Relaxed structures from a DFT study of these cases:
- an O vacancy with added S near the interface of amorphous HfO2 on amorphous SiO2
- an O vacancy near the interface of amorphous HfO2 on amorphous SiO2

They can include metastable forms and reference structures, such as a clean host or a free molecule. Learned potentials proposed many of the starting structures, and made any amorphous part.

A periodic cell (Hf40O149SSi35, charge +3, net moment 1 μB), relaxed in r2SCAN:
225
Lattice="11 0 0 0 11 0 0 0 24.3671" pbc="T T T"
Si 7.815 2.36 0.041
Hf 7.951 7.357 0.029
Hf 3.246 10.825 0.091
O 1.167 3.207 0.532
O 0.799 8.665 0.723
O 6.856 1.267 0.841
O 9.164 2.782 0.896
Hf 10.448 4.542 0.904
Hf 4.266 7.563 0.864
O 1.579 0.265 1.121
O 6.175 8.003 1.211
O 8.649 5.758 1.268
Hf 10.692 10.52 1.315
O 8.946 8.694 1.353
Hf 7.136 10.053 1.422
O 3.836 0.899 1.817
O 8.842 0.164 1.905
O 3.241 9.205 1.934
Hf 2.044 2.034 2.086
O 0.572 5.831 2.054
O 0.027 1.375 2.549
Hf 5.555 1.95 2.515
O 4.087 3.384 2.507
O 3.342 6.663 2.47
O 5.704 10.739 2.844
O 7.28 3.008 2.855
Hf 1.584 7.953 2.857
Hf 9.152 1.903 2.971
O 9.743 4.076 3.045
Hf 7.83 4.977 2.99
O 0.093 9.369 2.993
Hf 9.282 8.353 3.332
O 7.486 9.195 3.321
Hf 3.658 10.431 3.486
O 1.421 3.343 3.623
O 5.944 5.519 3.567
Hf 3.972 5.084 3.656
O 2.398 0.923 3.88
Hf 0.368 5.085 3.934
O 8.373 6.654 4.091
O 0.025 7.201 4.169
O 8.157 0.637 4.333
O 2.696 8.697 4.434
O 5.378 1.543 4.49
O 2.15 5.66 4.755
Hf 6.594 10.208 4.78
O 10.103 2.271 5
Hf 1.216 1.953 5.175
O 7.664 4.421 5.241
O 3.792 3.74 5.276
O 9.364 9.08 5.288
O 4.589 10.139 5.256
O 6.13 8.2 5.439
O 4.484 6.243 5.534
Hf 6.64 6.234 5.583
O 0.361 0.144 5.71
O 10.336 5.239 5.667
Hf 9.293 0.267 5.957
Hf 10.079 7.31 6.042
Hf 4.183 8.268 6.091
Hf 4.564 2.107 6.184
Hf 9.142 3.639 6.234
O 2.659 1.26 6.574
Hf 2.809 5.095 6.609
O 7.385 10.643 6.62
O 1.243 3.373 6.694
O 8.29 6.799 6.818
O 0.544 8.222 7.05
O 8.668 1.832 7.085
O 6.211 2.75 7.25
Hf 0.885 10.234 7.379
O 5.035 0.551 7.512
O 3.397 6.871 7.648
O 6.172 5.689 7.668
O 1.211 5.741 7.815
O 9.88 10.41 7.835
O 3.717 3.616 7.854
O 5.041 8.724 7.933
O 2.682 9.475 7.953
Hf 6.993 0.969 8.085
O 9.382 4.382 8.085
Hf 2.102 2.293 8.356
O 0.816 0.76 8.737
Hf 7.968 6.074 8.707
Hf 1.725 7.561 8.689
Hf 5.596 3.925 8.865
Hf 4.306 10.428 8.909
O 9.833 6.768 9.111
Hf 10.974 4.884 9.191
Hf 4.965 7.205 9.326
O 3.427 1.289 9.435
O 6.308 10.455 9.507
O 8.421 1.126 9.56
O 7.434 4.368 9.735
O 7 7.524 9.673
O 0.526 9.091 9.67
Hf 10.156 0.043 9.783
O 1.239 3.418 9.762
O 4.69 5.36 9.865
O 5.86 2.265 9.992
O 3.103 7.587 10.246
O 0.917 6.383 10.333
Hf 8.509 2.828 10.692
O 9.168 9.443 10.69
Hf 10.334 7.758 10.792
O 10.027 4.174 10.903
Hf 7.157 9.337 10.936
O 10.34 1.629 11.024
O 5.188 8.442 11.14
O 3.98 10.634 11.144
Hf 4.321 1.724 11.298
O 2.709 4.659 11.635
O 8.837 6.772 11.707
Hf 0.593 3.069 11.868
Hf 2.302 6.667 11.934
S 4.207 4.245 12.019
Si 4.256 9.375 12.105
O 2.457 1.99 12.177
O 7.298 10.856 12.156
O 7.813 2.462 12.432
O 0.478 7.398 12.567
O 2.856 8.726 12.717
O 5.425 1.508 12.869
O 7.111 8.165 12.922
Si 7.006 1.185 13.045
Si 8.281 7.032 13.183
O 0.61 4.508 13.271
O 5.119 9.694 13.434
O 0.399 1.908 13.517
Si 1.915 1.46 13.678
O 3.185 6.389 13.66
O 2.141 10.881 13.701
O 7.68 5.8 14.007
O 9.404 7.842 14.038
Si 10.975 7.54 14.161
Si 6.158 8.693 14.191
Si 2.253 9.383 14.181
O 7.426 0.97 14.579
O 0.822 8.818 14.62
O 5.424 7.381 14.718
O 2.793 2.115 14.836
Si 0.064 4.642 14.794
O 9.5 4.205 14.877
O 4.862 4.763 14.899
Si 4.24 6.261 14.856
O 0.247 6.255 15.057
O 7.154 9.435 15.194
Si 8.175 4.987 15.348
O 3.257 9.144 15.388
Si 7.745 10.879 15.714
O 7.06 3.981 15.933
O 0.77 3.89 16.022
O 9.314 10.909 16.108
O 4.968 2.376 16.199
Si 5.46 3.915 16.165
Si 3.439 1.871 16.308
O 3.528 6.489 16.281
O 8.549 6.09 16.48
O 3.254 0.341 16.743
O 0.396 1.343 16.826
Si 3.483 9.766 16.875
O 6.991 0.182 17.1
Si 0.992 2.821 17.222
O 5.004 9.541 17.276
Si 10.047 0.616 17.382
O 2.594 2.726 17.384
O 4.864 4.587 17.528
Si 4.279 6.096 17.663
O 5.61 6.989 17.811
Si 8.966 5.892 18.034
O 2.565 9.016 17.955
O 9.178 1.782 18.118
Si 6.219 10.186 18.093
O 8.982 4.324 18.337
O 10.348 6.661 18.371
O 10.301 10.519 18.547
O 0.312 3.235 18.635
O 7.096 8.933 18.625
O 3.223 6.501 18.813
Si 9.727 3.058 18.961
Si 6.614 7.428 18.983
O 7.89 6.49 19.051
Si 2.649 7.985 19.205
O 5.796 0.057 19.38
Si 10.681 7.333 19.807
O 1.187 7.865 19.802
Si 9.763 10.204 20.048
O 9.748 8.598 20.205
O 5.897 7.23 20.41
O 3.637 8.571 20.366
O 8.287 10.79 20.355
Si 6.822 0.437 20.565
O 9.438 2.898 20.553
O 6.957 2.037 20.66
O 10.511 6.201 20.966
O 10.777 10.898 21.115
Si 4.601 7.626 21.269
Si 8.111 2.821 21.476
O 3.722 6.359 21.753
O 7.595 4.297 21.88
O 6.152 10.888 21.935
Si 10.595 6.54 22.538
O 5.238 8.449 22.527
Si 0.286 0.297 22.577
O 0.843 1.838 22.583
O 5.028 4.258 22.589
O 2.433 4.129 22.744
O 0.942 7.474 22.713
O 8.309 2.008 22.896
Si 3.708 5.157 22.85
Si 6.04 9.751 23.036
O 1.566 10.226 22.962
Si 6.524 4.637 23.052
O 9.339 7.381 23.054
Si 1.89 2.762 23.426
O 10.668 5.213 23.481
O 6.653 6.159 23.509
Si 1.491 8.655 23.62
O 3.088 1.741 23.839
O 7.444 9.372 23.751
O 10.282 10.98 23.779
O 3.094 8.643 23.89
O 6.867 3.685 24.348
O 3.814 5.893 24.291
O 5.226 10.299 24.36

A periodic cell (Hf40O149SSi35, charge +4), relaxed in r2SCAN:
225
Lattice="11 0 0 0 11 0 0 0 24.3671" pbc="T T T"
Hf 7.998 7.339 0.029
Si 8.005 2.318 0.117
O 7.013 3.62 0.101
Hf 3.204 10.708 0.207
O 0.655 8.593 0.395
O 1.134 3.258 0.541
O 7.055 1.177 0.894
Hf 4.302 7.565 0.861
O 9.318 2.767 1.011
Hf 10.592 4.671 1.06
O 6.214 8.029 1.235
Hf 10.748 10.208 1.177
O 1.51 0.2 1.294
O 8.709 5.755 1.284
O 8.995 8.645 1.395
Hf 7.268 10.016 1.477
O 3.922 0.79 1.838
O 9.097 0.111 1.993
Hf 2.21 2.086 1.98
O 3.272 9.162 1.973
O 4.215 3.267 2.3
O 0.605 5.927 2.3
Hf 5.682 1.865 2.496
O 3.412 6.653 2.46
O 7.383 2.938 2.895
Hf 7.814 4.923 2.926
O 0.23 9.069 2.93
O 5.783 10.709 2.876
O 0.279 1.709 2.974
Hf 9.281 1.9 3.014
O 9.781 4.171 3.166
Hf 1.709 7.66 3.236
O 1.838 3.662 3.341
Hf 3.834 4.886 3.442
O 5.861 5.438 3.444
Hf 9.37 8.271 3.418
O 7.601 9.204 3.366
Hf 3.694 10.433 3.501
O 2.61 1.055 3.91
O 8.224 6.636 4.03
Hf 0.373 5.019 4.27
O 8.21 0.627 4.359
O 5.473 1.605 4.497
O 10.909 7.097 4.48
O 2.2 5.984 4.62
O 2.74 8.755 4.643
Hf 6.649 10.222 4.797
Hf 1.143 2.022 4.901
O 10.011 2.368 5.12
O 4 3.894 5.24
O 7.487 4.434 5.285
Hf 6.532 6.307 5.322
O 4.627 10.257 5.299
O 9.347 9.041 5.371
O 6.115 8.3 5.452
O 0.361 0.199 5.609
O 4.491 6.392 5.647
O 1.335 3.846 5.812
Hf 9.311 0.337 6.002
O 10.141 5.255 5.962
Hf 4.514 2.128 6.114
Hf 4.18 8.395 6.211
Hf 8.919 3.662 6.341
Hf 9.898 7.308 6.304
O 2.526 1.508 6.542
Hf 2.851 5.182 6.487
O 7.389 10.633 6.686
O 7.964 6.757 6.85
O 8.573 1.818 7.147
O 0.554 8.159 7.12
Hf 0.962 10.169 7.183
O 6.151 2.767 7.331
O 4.964 0.611 7.564
O 3.332 6.922 7.743
O 3.589 3.641 7.777
O 2.8 9.53 7.777
O 9.994 10.415 7.779
O 1.242 5.6 7.891
Hf 6.982 0.926 8.133
O 5.793 5.75 8.134
O 5.045 8.729 8.154
O 0.223 3.006 8.264
O 8.921 4.378 8.262
Hf 2.019 2.238 8.366
O 1.107 0.451 8.73
Hf 7.764 6.115 8.77
Hf 1.62 7.402 8.767
Hf 5.434 3.831 8.861
O 9.745 6.785 8.897
Hf 4.221 10.515 8.977
Hf 10.785 4.726 9.057
Hf 4.827 7.205 9.372
O 8.51 1.165 9.631
O 3.49 1.47 9.555
O 6.22 10.556 9.578
Hf 10.29 10.905 9.75
O 6.866 7.552 9.825
O 0.502 8.977 9.753
O 7.083 4.551 9.969
O 4.108 5.046 10.009
O 5.94 2.333 10.16
O 1.851 3.692 10.263
O 0.707 6.221 10.378
O 2.955 7.338 10.393
Hf 8.155 2.921 10.585
O 9.064 9.398 10.592
Hf 10.212 7.688 10.711
O 9.989 3.842 10.801
S 3.156 4.31 11.028
Hf 7.068 9.373 10.962
O 10.922 1.204 11.075
O 4.998 8.55 11.113
O 3.847 10.729 11.294
Hf 4.243 1.744 11.46
O 8.776 6.661 11.678
Hf 0.432 2.869 11.941
Hf 2.05 6.535 12.1
Si 4.118 9.395 12.193
O 7.245 10.859 12.215
O 2.454 2.126 12.399
O 7.954 2.42 12.416
O 0.325 7.548 12.535
O 2.732 8.739 12.844
O 5.492 1.659 12.927
O 7.038 8.14 12.871
Si 7.057 1.223 13.071
O 0.917 4.702 13.089
Si 8.187 6.974 13.134
O 3.455 6.234 13.405
O 5.06 9.688 13.476
O 0.384 2.113 13.765
O 2.008 10.98 13.768
Si 1.893 1.566 13.878
O 7.599 5.732 13.947
Si 10.854 7.653 14.137
O 9.267 7.782 14.052
Si 6.155 8.715 14.192
Si 2.115 9.479 14.26
O 9.646 4.311 14.515
O 7.514 1.022 14.589
Si 0.22 4.745 14.627
O 0.652 8.941 14.642
Si 4.367 6.163 14.739
O 5.458 7.385 14.735
O 5.016 4.679 14.804
O 0.36 6.355 14.916
O 2.857 2.14 14.984
O 7.195 9.481 15.134
Si 8.278 4.896 15.189
O 3.112 9.269 15.473
Si 7.829 10.902 15.695
O 7.211 3.841 15.799
O 0.81 3.995 15.919
Si 5.609 3.881 16.112
O 3.539 6.36 16.112
O 9.404 10.929 16.078
O 5.02 2.383 16.316
O 8.703 5.926 16.36
Si 3.474 1.941 16.479
O 0.429 1.462 16.794
O 3.191 0.439 16.964
Si 3.475 9.859 16.95
O 7.1 0.237 17.079
Si 0.994 2.962 17.179
O 5.046 9.722 17.151
Si 10.123 0.65 17.363
O 2.593 2.899 17.435
O 5.087 4.69 17.429
Si 4.292 6.109 17.54
O 5.473 7.182 17.745
Si 8.933 5.815 17.964
O 2.679 9.009 18.041
Si 6.254 10.28 18.044
O 9.229 1.771 18.129
O 8.824 4.279 18.398
O 10.313 6.545 18.364
O 0.253 3.398 18.549
O 10.413 10.535 18.504
O 7.087 8.997 18.563
O 3.208 6.416 18.695
O 7.793 6.519 18.81
Si 6.565 7.503 18.882
Si 9.708 3.076 18.964
Si 2.676 7.881 19.207
O 5.856 0.14 19.345
O 1.187 7.736 19.712
Si 10.671 7.249 19.779
Si 9.837 10.182 19.99
O 9.791 8.573 20.12
O 8.362 10.78 20.283
O 5.959 7.275 20.356
O 3.613 8.414 20.433
Si 6.899 0.407 20.555
O 9.5 2.888 20.568
O 7.036 1.995 20.767
O 10.454 6.154 20.972
O 10.839 10.863 21.082
Si 4.68 7.541 21.287
Si 8.207 2.792 21.539
O 3.903 6.206 21.753
O 6.228 10.76 21.877
O 7.663 4.252 21.973
Si 0.35 0.299 22.533
O 0.909 1.838 22.549
Si 10.644 6.551 22.531
O 1.021 7.473 22.474
O 5.296 8.354 22.573
O 2.513 4.071 22.767
O 5.109 4.122 22.769
Si 3.804 5.072 22.91
O 1.66 10.257 22.902
O 8.474 2 22.963
Si 6.059 9.707 23.049
O 9.384 7.399 23.051
Si 6.608 4.552 23.168
Si 1.53 8.633 23.43
Si 1.869 2.769 23.472
O 10.8 5.335 23.608
O 6.699 6.085 23.604
O 10.354 10.986 23.746
O 7.468 9.365 23.799
O 3.091 8.608 23.888
O 2.968 1.753 24.135
O 3.846 5.868 24.321
O 5.187 10.309 24.298

A periodic cell (Hf40O149SSi35, charge +2), relaxed in r2SCAN:
225
Lattice="11 0 0 0 11 0 0 0 24.3671" pbc="T T T"
Si 8.04 2.32 0.127
O 7.039 3.608 0.071
Hf 8.014 7.333 0.073
Hf 3.218 10.745 0.262
O 0.719 8.604 0.41
O 1.125 3.263 0.523
O 7.105 1.179 0.91
Hf 4.322 7.6 0.872
O 9.348 2.765 1.018
Hf 10.591 4.68 1.058
O 6.239 8.039 1.206
Hf 10.782 10.219 1.158
O 1.499 0.268 1.295
O 8.702 5.785 1.369
O 9.04 8.675 1.374
Hf 7.307 10.038 1.484
O 3.944 0.842 1.875
O 9.165 0.129 2.009
Hf 2.259 2.18 2.03
O 3.311 9.239 1.952
O 0.594 5.982 2.218
O 4.371 3.31 2.328
O 3.466 6.715 2.475
Hf 5.742 1.878 2.562
O 7.454 2.94 2.943
O 0.253 9.128 2.927
O 5.812 10.697 2.876
O 0.373 1.855 3.053
Hf 9.319 1.897 3.055
O 2.031 3.927 3.084
Hf 7.883 4.943 3.094
O 9.853 4.142 3.167
Hf 1.724 7.705 3.239
O 7.601 9.135 3.318
Hf 9.406 8.277 3.403
Hf 3.875 4.931 3.46
O 5.957 5.463 3.545
Hf 3.719 10.478 3.53
O 2.609 1.1 3.947
Hf 0.46 5.028 4.178
O 8.342 6.647 4.188
O 8.202 0.563 4.343
O 10.96 7.119 4.404
O 5.417 1.585 4.521
O 2.223 6.049 4.619
O 2.761 8.793 4.601
Hf 6.674 10.13 4.793
Hf 1.102 1.866 5.061
O 10 2.192 5.123
O 4.026 3.913 5.263
O 7.646 4.409 5.329
O 9.341 9.057 5.331
O 4.671 10.199 5.287
Hf 6.534 6.213 5.496
O 6.135 8.214 5.457
O 1.388 3.804 5.579
O 4.475 6.373 5.639
O 0.366 0.082 5.813
O 10.236 5.243 5.892
Hf 9.268 0.251 6.03
Hf 4.479 2.141 6.16
Hf 9.88 7.234 6.214
Hf 4.193 8.362 6.2
Hf 9.108 3.587 6.406
Hf 2.837 5.166 6.477
O 2.529 1.56 6.603
O 7.337 10.596 6.67
O 8.014 6.764 6.894
O 8.495 1.777 7.116
O 0.515 8.043 7.096
O 6.061 2.78 7.368
Hf 0.803 10.035 7.446
O 4.939 0.569 7.526
O 0.072 3.011 7.735
O 3.322 6.888 7.726
O 3.505 3.722 7.871
O 1.238 5.503 7.858
O 2.707 9.524 7.892
O 9.812 10.343 7.869
O 5.844 5.728 8.004
Hf 6.914 0.934 8.106
O 5.017 8.728 8.085
O 8.905 4.336 8.249
Hf 1.851 2.245 8.456
Hf 7.788 6.06 8.797
Hf 1.605 7.282 8.764
O 0.885 0.512 8.867
Hf 5.327 3.872 8.912
O 9.757 6.681 8.942
Hf 10.811 4.556 9.033
Hf 4.199 10.491 8.969
Hf 4.83 7.184 9.365
O 3.421 1.403 9.473
O 6.223 10.523 9.543
O 8.436 1.156 9.62
O 0.465 8.904 9.634
O 6.861 7.539 9.796
Hf 10.1 10.932 9.848
O 7.088 4.505 9.935
O 1.242 3.379 10.043
O 5.905 2.282 10.096
O 4.685 5.309 10.326
O 0.706 6.12 10.344
O 2.945 7.245 10.361
Hf 8.043 2.887 10.623
O 9.049 9.323 10.65
Hf 10.233 7.618 10.692
O 9.816 3.841 10.812
Hf 7.036 9.347 10.935
O 4.97 8.554 11.078
O 3.852 10.74 11.229
O 10.623 1.129 11.292
S 3.756 4.378 11.341
Hf 4.201 1.798 11.367
O 8.769 6.617 11.659
Hf 0.335 2.87 11.821
Hf 2.051 6.291 12.025
Si 4.11 9.433 12.155
O 7.247 10.851 12.183
O 2.411 2.142 12.313
O 7.782 2.453 12.466
O 0.397 7.466 12.481
O 2.728 8.86 12.809
O 5.375 1.544 12.894
O 7.034 8.123 12.858
O 0.879 4.687 13.017
Si 6.948 1.187 13.055
Si 8.204 6.979 13.108
O 5.085 9.696 13.429
O 3.264 6.38 13.551
O 1.872 0.039 13.803
Si 1.869 1.635 13.815
O 0.401 2.262 13.774
O 7.601 5.776 13.971
O 9.316 7.796 13.972
Si 10.904 7.595 14.067
Si 6.146 8.71 14.162
Si 2.101 9.524 14.211
O 9.601 4.265 14.506
O 7.41 0.991 14.581
Si 0.188 4.667 14.566
O 0.687 8.874 14.612
O 5.418 7.414 14.739
O 4.936 4.754 14.832
Si 4.28 6.24 14.785
O 2.879 2.154 14.925
O 0.303 6.279 14.875
O 7.186 9.451 15.134
Si 8.269 4.909 15.186
O 3.106 9.336 15.44
Si 7.792 10.889 15.673
O 7.167 3.894 15.799
O 0.784 3.992 15.905
O 9.372 10.951 16.049
Si 5.567 3.931 16.102
O 3.517 6.434 16.197
O 5.011 2.42 16.293
Si 3.468 1.959 16.421
O 8.728 5.916 16.371
O 0.417 1.456 16.778
Si 3.467 9.881 16.924
O 3.212 0.467 16.956
O 7.09 0.222 17.076
Si 0.984 2.958 17.147
O 5.032 9.713 17.173
Si 10.099 0.661 17.331
O 2.583 2.904 17.391
O 5.059 4.698 17.454
Si 4.302 6.133 17.584
O 5.514 7.176 17.76
Si 8.964 5.829 17.97
O 2.677 9.03 18.031
O 9.214 1.79 18.104
Si 6.242 10.284 18.052
O 8.837 4.302 18.434
O 10.35 6.555 18.372
O 0.258 3.388 18.532
O 10.394 10.552 18.479
O 7.08 9.015 18.599
O 3.243 6.451 18.76
O 7.843 6.558 18.823
Si 6.59 7.51 18.902
Si 9.716 3.077 18.957
Si 2.695 7.926 19.221
O 5.864 0.163 19.348
O 1.206 7.775 19.729
Si 10.691 7.274 19.784
Si 9.853 10.207 19.978
O 9.805 8.598 20.108
O 8.38 10.802 20.283
O 5.966 7.258 20.365
O 3.643 8.461 20.44
Si 6.911 0.418 20.557
O 9.522 2.867 20.561
O 7.052 2.004 20.773
O 10.461 6.19 20.98
O 10.874 10.885 21.054
Si 4.694 7.563 21.298
Si 8.234 2.788 21.545
O 3.897 6.24 21.765
O 6.249 10.765 21.873
O 7.692 4.253 21.956
Si 0.382 0.304 22.519
O 0.954 1.839 22.539
Si 10.64 6.582 22.546
O 1.029 7.489 22.486
O 5.33 8.371 22.571
O 5.133 4.155 22.746
O 2.537 4.088 22.78
Si 3.824 5.095 22.92
O 1.686 10.265 22.891
O 8.508 1.999 22.964
O 9.389 7.439 23.067
Si 6.08 9.726 23.063
Si 6.64 4.555 23.158
Si 1.57 8.648 23.432
Si 1.891 2.778 23.487
O 10.769 5.343 23.594
O 6.749 6.086 23.586
O 10.369 10.977 23.71
O 7.487 9.386 23.809
O 3.13 8.628 23.878
O 3.007 1.787 24.152
O 3.884 5.892 24.328
O 5.197 10.344 24.289

A periodic cell (Hf40O149SSi35, charge +2, net moment 2 μB), relaxed in r2SCAN:
225
Lattice="11 0 0 0 11 0 0 0 24.3671" pbc="T T T"
Si 8.108 2.243 0.179
O 6.95 3.443 0.22
Hf 8.067 7.276 0.208
Hf 3.24 10.585 0.263
O 1.205 3.2 0.46
Hf 4.625 7.215 0.484
O 0.984 8.464 0.677
O 7.193 1.032 0.835
O 9.418 2.723 1.019
Hf 10.639 4.58 1.023
O 8.776 5.625 1.203
O 6.354 8.041 1.241
O 1.493 0.209 1.346
Hf 10.812 10.093 1.322
O 9.127 8.56 1.44
Hf 7.422 9.974 1.535
O 3.975 0.785 1.808
O 3.32 9.27 1.933
Hf 2.271 2.091 1.979
O 9.249 0.117 2.084
O 4.255 3.286 2.111
O 0.629 6 2.168
O 3.661 6.61 2.152
Hf 5.748 1.897 2.269
O 7.49 2.848 2.818
Hf 2.067 7.813 2.829
O 5.923 10.67 2.823
Hf 7.841 4.876 2.944
O 0.355 1.778 3.066
O 9.894 4.15 3.12
O 0.325 8.921 3.084
Hf 9.336 1.908 3.173
O 1.931 3.768 3.151
Hf 3.885 4.864 3.338
O 5.883 5.32 3.408
O 7.828 9.263 3.414
Hf 3.857 10.53 3.514
Hf 9.492 8.208 3.72
O 8.121 6.689 3.847
O 2.732 1.171 4.004
Hf 0.485 5.115 4.037
O 5.481 1.702 4.189
O 2.293 6.148 4.36
O 3.023 8.789 4.386
O 8.319 0.635 4.485
Hf 6.799 10.214 4.82
O 10.6 6.741 4.862
Hf 1.076 2.12 4.965
O 7.781 4.488 4.972
O 3.886 3.863 5.133
O 9.923 2.374 5.301
O 6.152 8.304 5.291
O 4.816 10.5 5.315
Hf 6.618 6.277 5.362
O 0.362 0.269 5.646
O 1.184 4.065 5.641
O 4.574 6.352 5.647
O 9.497 9.002 5.583
Hf 4.444 2.007 5.804
Hf 4.266 8.415 6.145
Hf 9.355 0.51 6.228
Hf 2.788 5.354 6.373
O 2.434 1.739 6.505
Hf 8.289 3.71 6.687
Hf 10.023 7.283 6.708
O 7.442 10.711 6.717
O 6.197 2.652 6.868
O 9.732 5.075 6.941
O 7.973 7.118 6.891
O 3.031 9.824 7.017
O 6.655 5.059 7.218
Hf 1.172 10.35 7.198
O 0.651 8.406 7.369
O 8.644 1.886 7.593
O 4.626 1.027 7.72
O 3.576 3.951 7.673
O 1.068 5.837 7.652
O 3.305 6.978 7.653
O 5.082 8.771 7.985
O 10.292 10.714 7.994
Hf 6.745 0.918 8.177
Hf 2.419 2.336 8.425
O 0.663 3.094 8.546
Hf 5.415 3.794 8.55
Hf 7.618 6.253 8.697
O 1.986 0.387 8.846
Hf 10.637 4.758 8.83
Hf 3.95 10.393 8.847
O 8.5 4.269 8.937
O 9.613 6.841 8.948
Hf 1.671 7.385 8.944
O 5.651 5.57 9.42
O 6.661 2.532 9.517
Hf 4.708 7.457 9.541
O 5.887 10.641 9.489
O 3.001 8.785 9.551
O 8.267 0.367 9.708
O 6.82 7.815 9.686
O 3.979 2.577 9.787
O 0.374 8.817 10.011
Hf 10.17 10.547 9.95
Hf 8.622 2.472 10.248
O 0.619 6.025 10.227
O 3.11 6.413 10.399
O 10.15 3.812 10.723
Hf 7.031 9.611 10.787
O 10.463 1.276 10.851
Hf 10.163 7.43 10.908
O 9.023 9.152 10.887
O 3.853 0.099 11.202
O 4.937 8.755 11.203
O 2.127 3.661 11.323
O 8.507 6.42 11.554
Hf 3.767 2.156 11.698
Hf 2.031 5.634 11.882
Hf 0.373 2.784 11.974
O 7.965 2.412 12.078
S 5.187 4.439 12.133
Si 4.043 9.775 12.146
O 7.068 10.952 12.19
O 0.53 7.028 12.469
O 2.034 1.477 12.561
O 5.44 1.954 12.775
O 7.001 8.239 12.772
Si 6.983 1.392 12.892
O 2.655 9.284 12.853
Si 8.084 7.015 12.988
O 0.624 4.435 13.252
O 3.132 6.301 13.405
O 9.424 7.801 13.543
O 5.017 9.955 13.452
O 10.976 2.039 13.819
O 7.535 5.945 14.044
Si 10.927 7.328 13.97
Si 6.066 8.86 14.02
Si 1.393 1.341 14.086
O 7.437 1.179 14.438
Si 2.017 9.449 14.355
O 5.258 7.552 14.514
O 1.221 10.825 14.486
O 9.284 4.104 14.648
Si 10.859 4.505 14.708
Si 4.141 6.375 14.655
O 0.848 8.409 14.652
O 4.771 4.864 14.771
O 2.511 2.069 14.987
O 10.896 6.106 14.976
O 7.112 9.573 15.025
Si 8.063 4.977 15.246
O 3.102 9.359 15.536
Si 7.657 0.037 15.558
O 6.925 3.984 15.813
O 0.505 3.881 16.033
O 9.186 0.012 16.12
O 4.76 2.503 16.144
Si 5.333 4.006 16.054
O 3.457 6.609 16.108
Si 3.261 1.983 16.428
O 8.535 5.961 16.439
O 6.794 0.367 16.878
O 0.288 1.404 16.914
O 3.166 0.51 17.031
Si 3.374 9.924 17.027
Si 0.822 2.911 17.281
Si 9.944 0.633 17.421
O 4.799 4.745 17.398
O 4.904 9.677 17.389
O 2.428 2.918 17.451
Si 4.257 6.272 17.484
O 5.611 7.142 17.592
Si 8.862 5.826 18.009
Si 6.208 10.374 17.99
O 9.069 1.751 18.232
O 2.524 9.169 18.169
O 8.699 4.288 18.436
O 10.295 6.475 18.379
O 7.144 9.106 18.404
O 10.286 10.499 18.529
O 0.122 3.349 18.668
O 3.281 6.637 18.707
Si 6.596 7.621 18.772
O 7.816 6.62 18.913
Si 9.561 3.079 19.028
O 5.962 0.251 19.314
Si 2.611 8.004 19.293
Si 10.623 7.201 19.79
O 1.134 7.706 19.765
Si 9.814 10.115 20.039
O 9.712 8.506 20.115
O 5.866 7.524 20.203
O 8.401 10.81 20.395
Si 6.915 0.397 20.605
O 9.376 2.965 20.633
O 3.484 8.43 20.617
O 6.973 1.972 20.971
O 10.434 6.104 20.977
O 10.892 10.664 21.133
Si 4.666 7.512 21.259
O 4.036 6.047 21.588
Si 8.153 2.828 21.669
O 6.2 10.551 21.774
O 7.628 4.283 22.202
O 2.508 3.826 22.527
Si 10.571 6.458 22.549
Si 0.369 0.068 22.613
O 0.872 1.622 22.605
O 0.917 7.423 22.608
O 5.391 8.158 22.622
Si 3.755 4.876 22.713
O 5.103 3.972 22.778
O 8.569 2 23.015
O 9.263 7.245 23.045
Si 6.119 9.607 23.047
O 1.709 10.073 23.012
Si 1.888 2.604 23.417
Si 6.51 4.469 23.375
O 10.782 5.2 23.541
Si 1.632 8.457 23.569
O 7.525 9.328 23.805
O 10.38 10.667 23.807
O 3.22 8.393 23.881
O 6.417 5.974 24.01
O 3.003 1.63 24.089
O 3.642 5.664 24.101
O 5.164 10.276 24.169
